LDA run on Si₂CO₆ (C2), at p = 6 GPa finished: volume = 9.4 Å³/atom
PET-OMAD-S (machine-learned potential) run on Bi5Sb3S12 (Pm) finished: formation energy = -0.36 eV/atom
PBEsol run on sodium lanthanum titanate (Amm2), +1.2% isotropic strain within the (010) plane finished: computed smallest direct gap = 2.070 eV
PBEsol run on TaGe (Pm) finished: volume = 17.4 Å³/atom